Computed values

Calculations on RbTlSe [P3m1, #156] with r²SCAN+rVV10 yield an electron density-of-states effective mass of 0.37 mₑ, an effective conduction band density of states (300 K) of 5.6e+18 per cm³, a splitting between the lowest and second-lowest conduction bands of 2.62 eV, a valence-band hole effective mass of 1.1 mₑ, a hole density-of-states effective mass of 3.6 mₑ and a hole effective density of states (Nv) at room temperature of 1.7e+20 per cm³.
Calculations on γ-MnO2 [C2/m] with r²SCAN+U yield an electron density-of-states effective mass of 0.62 mₑ, an effective conduction band density of states (300 K) of 1.2e+19 per cm³, an energy distance to the next-lowest conduction band with the same spin orientation of 0.83 eV, an E_CBM(opposite spin) − E_CBM of 0.31 eV, a valence-band hole effective mass of 3.1 mₑ and a hole density-of-states effective mass of 2.7 mₑ.